Computed values

crystal, case, theory, minimum bond length at In in the minimum-energy configuration at the domain wall [Å], q_Bader(In) at the most stable domain-wall site [e], shortest bond length of In in the energetically favoured domain [Å], Bader charge of In in its preferred domain [e]
In substituting for Li at a (11-20)-oriented 180° domain wall in R3c LiNbO3, "Y-type wall, q = +2, defect at (0.25, 0.25, 0.25) in the rhombohedral cell of the paraelectric parent, 82 Å² of wall per defect", r²SCAN+rVV10, 2.07, 1.98, 2.08, 1.98
In in place of Ga at the 180° domain wall on (10-10) in wurtzite GaN, "the zigzag inversion boundary IDB*, charge 0, one defect per 99 Å² of wall", r²SCAN+rVV10, 2.10, 1.58, 2.10, 1.58